{"compound": "(0001)-oriented Cu3O4P surface", "space_group": "#164", "method": "the study of adsorption in HSE06+D4 (starting from r2SCAN's structures)", "adsorption energy of H by HSE06+D4 [eV]": 1.08}
{"compound": "Ba3O6Ti2", "space_group": "#139", "method": "r²SCAN", "density [g/cm³]": 5.80, "energy above competing phases [meV/atom]": 48, "cohesive energy [eV/atom]": 6.05, "states at Fermi level [per eV per atom]": 0.29}
{"compound": "Bi8O32Sb7V", "space_group": "#2", "method": "DD-r2SCANH with spin-orbit coupling", "calculated band gap [eV]": 3.5}
{"compound": "NiS2O6F2", "space_group": "P-3", "method": "r2SCAN+U+rVV10", "exfoliation energy [meV/Å²]": 12.58}
{"compound": "MnCo2Ga8", "space_group": "Cmmm", "method": "r²SCAN", "elongation of the equilibrium shape": 1.128, "flatness of the equilibrium shape": 1.01, "share of the equilibrium shape on its main form of face [%]": 23, "mean surface energy of the equilibrium shape [J/m²]": 1.16, "formation energy of a 5 nm particle [eV per atom]": 0.000, "sphericity of the equilibrium shape": 0.95}
{"compound": "(10-17)-oriented BHf4N2 surface", "space_group": "#166", "method": "r²SCAN", "surface energy [J/m²]": 1.7}
{"compound": "BaGe8Mn4O4S24Sr7", "space_group": "#8", "method": "HSE06", "calculated band gap [eV]": 3.4}
{"compound": "Au7O32SbSr20", "space_group": "#121", "method": "r2SCANh", "calculated band gap with spin-orbit coupling [eV]": 1.02, "density [g/cm³]": 6.92, "energy above competing phases [meV/atom]": 75}
{"compound": "CuGaTe4Zn2", "space_group": "#82", "method": "r2SCAN+rVV10", "elongation of the equilibrium shape": 1, "mean surface energy of the equilibrium shape [J/m²]": 0.50}
{"compound": "(10-10)-oriented Ba2Ge5O18Si3 surface", "space_group": "#174", "method": "r²SCAN", "remark": "may be polar", "surface energy [J/m²]": 1.4}
{"compound": "LiO4Ti2", "space_group": "#2", "method": "r2SCAN+U", "remark": "the magnetic order is undecided", "net magnetic moment [μB per atom]": 0.0}
{"compound": "Hf2ZnN", "space_group": "Cmcm", "method": "r²SCAN", "shear modulus [GPa]": 108, "Young's modulus [GPa]": 265}
{"compound": "(211)-oriented GePdTi6 surface", "space_group": "#200", "method": "r²SCAN", "remark": "on (211), next to Ti", "barrier to splitting adsorbed N2 in r2SCAN [eV]": 0.83, "energy of N2's fragments side by side in r2SCAN [eV]": -6.21}
{"compound": "Ca3Pd2", "space_group": "#148", "method": "PBEsol", "calculated band gap [eV]": 0.0}
{"compound": "CoLa6Sn2", "space_group": "#38", "method": "r²SCAN", "volume [Å³ per atom]": 31}
{"compound": "CrI6Nb", "space_group": "#146", "method": "HSE06", "calculated band gap [eV]": 0.9}
{"compound": "InTe3Y", "space_group": "#12", "method": "G0W0 from r2SCAN (with r2SCAN's spin-orbit coupling added)", "calculated least direct gap by G0W0 with spin-orbit coupling [eV]": 1.29, "calculated excess of the least direct gap over the band gap by G0W0 with spin-orbit coupling [eV]": 0.00}
{"compound": "geikielite (MgO3Ti)", "system": "(10-14) surface", "method": "HSE06, as a correction to r2SCAN", "remark": "about 1.6 eV less on a face of like energy", "electron affinity by HSE06 [eV]": 3.07, "ionisation energy by HSE06 at the most stable face [eV]": 8.44}
{"compound": "monoclinic NiO3Y perovskite", "method": "r2SCAN+U", "formation energy [eV per atom]": -2.5}
{"compound": "(110)-oriented chalcopyrite AgGaSe2 surface", "method": "RPBE", "remark": "relaxed again to a volume 10% larger than its try's", "adsorption energy of C by RPBE [eV]": 4.78}
{"compound": "BeLiPd2", "space_group": "#225", "method": "r²SCAN", "net magnetic moment [μB per atom]": 0.0}
{"compound": "Na2Sb4Tl", "space_group": "#55", "method": "r2SCAN+rVV10", "formation energy [eV per atom]": -0.2}
{"compound": "(0001)-oriented O8Sr3V2 surface", "space_group": "#166", "method": "r²SCAN", "surface energy [J/m²]": 0.8}
{"compound": "zinc-blende GaP", "space_group": "F-43m", "method": "r²SCAN", "density [g/cm³]": 4.12, "energy above competing phases [meV/atom]": -455, "cohesive energy [eV/atom]": 3.64, "experimental value": "density = 4138 kg/m³ (zincblende, 298 K), cohesive energy = 168.8 kcal/mol (sphalerite, heat of atomization from formation and evaporation heats)"}
{"compound": "Co4GeNi15", "space_group": "#123", "method": "r²SCAN", "volume [Å³ per atom]": 11}
{"compound": "zincblende AlAs", "space_group": "#216", "method": "G0W0 with the Wannier-Mott model (from r2SCAN)", "remark": "with the binding by the Wannier-Mott model", "energy of the lowest direct exciton by G0W0 and the Bethe-Salpeter equation [eV]": 3.23}
{"compound": "Ti3Se4", "space_group": "P63/m", "method": "PBEsol", "net magnetic moment [μB per atom]": 0.0}
{"compound": "LaO9V3", "space_group": "#11", "method": "HSE06", "net magnetic moment [μB per atom]": 0.0}
{"compound": "GaO", "space_group": "Imm2", "system": "neutral Ga vacancy, Ga-rich", "method": "r²SCAN", "formation energy [eV]": 5.2}
{"compound": "(01-13)-oriented α-CTa2 surface", "method": "r²SCAN", "surface energy [J/m²]": 3.3}
{"compound": "Al8BCu16In7S16Se16", "space_group": "#1", "method": "r2SCANh", "volume [Å³ per atom]": 21}
{"compound": "SSnTe", "space_group": "#14", "method": "G0W0 with spin-orbit coupling", "calculated band gap [eV]": 1.9}